the gas-phase oxidative addition Rh(Me-amd)(CO)2 + SiH2Cl2 → RhH(Me-amd)(SiHCl2)(CO)2 (Me-amd: N,N'-dimethylacetamidinate) was studied in ωB97X-D3(BJ), where its charge on the rhodium centre in the product by Hirshfeld partitioning equals 0.27 e.

the gas-phase oxidative addition of N2H4 to Rh(CH2CHCH2)(CO) to form Rh(CH2CHCH2)(NH2)2(CO) was studied in ωB97X-D3(BJ) (remark: a species has a lower, rearranged form), where its charge on the rhodium centre in the product by Hirshfeld partitioning equals 0.40 e.

Within ωB97X-D3(BJ), the gas-phase oxidative addition RhCp + PH3 → RhH(PH2)Cp is found to have a charge on the rhodium centre in the product by Hirshfeld partitioning of 0.18 e.